DFT results

layered hexagonal MgMoN2, +4.5% biaxial strain in the (10-10) plane by r2SCAN meta-GGA (remark: without LO-TO splitting) -> highest zone-center phonon 734 cm⁻¹
Cd3STe2 [Imm2], -1% biaxial strain in the (001) plane by Stillinger-Weber (force field) (remark: without LO-TO splitting) -> highest zone-center phonon 352 cm⁻¹